{"compound": "Fr2RbIrF6", "space_group": "Fm-3m", "method": "HSE06", "computed band gap E_g [eV]": 4.53}
{"compound": "RbTl(CO3)2", "space_group": "C2/c", "method": "HSE06", "computed band gap E_g [eV]": 3.31}
{"compound": "Hf₅S₈", "space_group": "C2/m", "method": "HSE06", "computed band gap E_g [eV]": 0.00}
{"compound": "Rb₃Np₃ZrSe₈", "space_group": "R3̄m", "method": "HSE06", "computed band gap E_g [eV]": 1.32}
{"compound": "K2LiUTe4", "space_group": "P2/m", "method": "r2SCAN+rVV10", "computed band gap E_g [eV]": 0.47}
{"compound": "La4SiSI2", "space_group": "P2/m", "method": "HSE06", "computed band gap E_g [eV]": 0.00}
{"compound": "ZrRu₂", "space_group": "Fd3̄m", "method": "HSE06", "computed band gap E_g [eV]": 0.00, "measured": "ZrRu2 (C14, P63/mmc): band gap = 0 eV (a metal, no gap)"}
{"compound": "KAgThS₃", "space_group": "Cmcm", "method": "r2SCAN+rVV10", "computed band gap E_g [eV]": 2.82}